DFT results

[LAK on r2SCAN geometries] amorphous phase of In-Ga-Zn-O with 1:3:2 cation stoichiometry, Zn atom (neighbours O at 1.91, 1.93 and 2.02 Å; H at 1.82 Å; nearest metal Zn at 3.00 Å; 1.82 Å from the defect) at interstitial H (charge -1; as H on metal; nearest metals Zn at 1.8 Å, In at 2.0 Å, Zn at 2.0 Å, Ga at 3.1 Å and Zn at 3.6 Å) (remark: such values missed their lab check; a learned potential made the glass; usually not the lowest form at this charge; includes a lasting rearrangement of the glass): quadrupole coupling C_Q of ⁶⁷Zn = 22.0 MHz, field-gradient asymmetry η = 0.66
[LAK on r2SCAN geometries] amorphous phase of In-Ga-Zn-O with 2:1:2 cation stoichiometry, Zn atom (bonded to 4 O at 1.96 to 2.00 Å), defect-free, melt-quenched sample 6 (remark: such values missed their lab check; a learned potential made the glass): quadrupole coupling C_Q of ⁶⁷Zn = 12.2 MHz
[HSE06 on r2SCAN geometries] amorphous phase of In-Ga-Zn-O with 1:4:1 cation stoichiometry, O atom (bonded to 1 Ga and 3 Zn; to 1 Ga and 2 Zn without the defect; 3.71 Å from the defect) at interstitial H (charge +1; as a hydroxyl; nearest metals Ga at 2.4 Å, Ga at 2.4 Å, Zn at 2.4 Å, Ga at 2.8 Å and Zn at 3.1 Å) (remark: such values missed their lab check; a learned potential made the glass): quadrupole coupling C_Q of ¹⁷O = -2.39 MHz
[LAK with a full core hole on r2SCAN geometries] amorphous In-Ga-Zn oxide (In:Ga:Zn = 1:3:6), O atom (neighbours Zn at 2.03 Å (which has 4 O), Zn at 2.03 Å (4 O), In at 2.16 Å (6 O), In at 2.16 Å (5 O)), defect-free, quenched sample 6, 1 eV broadening, energy scale calibrated to ZnO's measured peak (remark: such values missed their lab check; a learned potential made the glass): onset of the O K-edge absorption (where the cross-section reaches 0.25 Mb) = 531.89 eV, centroid of the O K-edge absorption (over 528 to 548 eV) = 538.09 eV, peak energy of the O K-edge absorption (1st of 3 peaks) = 533.3 eV, peak energy of the O K-edge absorption (2nd of 3 peaks) = 537.4 eV, peak energy of the O K-edge absorption (3rd of 3 peaks) = 544.7 eV
[PBEsol on HSE06+D3(BJ) geometries] amorphous HfO2 on monolayer WSe2, Se vacancy with added 2 H (charge 0; 2.0 Å into the monolayer WSe2 from the interface; nearest its centre are H at 0.9 Å, H at 1.0 Å and W at 2.3 Å) in a stack (remark: atoms' shifts narrowly missed their lab check; one small model of the interface): initial-state Se 3d binding-energy shift caused by the defect (one atom 4.4 Å from the defect's centre) = 0.16 eV, initial-state Se 3d binding-energy shift caused by the defect (one atom 4.5 Å from the defect's centre, the lower in value of 2 sorts there) = -0.04 eV, initial-state Se 3d binding-energy shift caused by the defect (one atom 4.5 Å from the defect's centre, the higher in value of 2 sorts there) = 0.16 eV
[r2SCAN with a full core hole] amorphous InGaZnO4, hydroxyl's O at interstitial H (charge +1) (remark: such values missed their lab check; a learned potential made the glass; some sites aren't minima in HSE06; some sites include a lasting rearrangement of the glass): onset of the O K-edge absorption (where the cross-section reaches 0.25 Mb, with 1 eV broadening, calibrated to ZnO's measured peak, mean over 66 sites) = 533.57 eV, onset of the O K-edge absorption (where the cross-section reaches 0.25 Mb, with 1 eV broadening, calibrated to ZnO's measured peak, lowest of 66 sites) = 532.36 eV, onset of the O K-edge absorption (where the cross-section reaches 0.25 Mb, with 1 eV broadening, calibrated to ZnO's measured peak, highest of 66 sites) = 534.45 eV, scatter (1σ) of the onset of the O K-edge absorption (over 66 sites) = 0.40 eV
[LAK on r2SCAN geometries] amorphous phase of In-Ga-Zn-O with 5:1:6 cation stoichiometry, O atom (bonded to 1 Ga and 3 Zn at 1.91 to 2.05 Å), defect-free, melt-quenched sample 7 (remark: such values missed their lab check; a learned potential made the glass): quadrupole coupling C_Q of ¹⁷O = 2.48 MHz
[r2SCAN] complex of one oxygen vacancy and 2 hydrogen atoms near the a-HfO2/a-Al2O3 interface, 0.1 Å deep in a-Al2O3, measured from interface 1 (remark: one site in one model; a nearby site is lower; a lower state of another sort isn't counted; the same calculation in HSE06 missed its lab check): transition level above valence band of amorphous HfO2 (+2/0) = 2.72 eV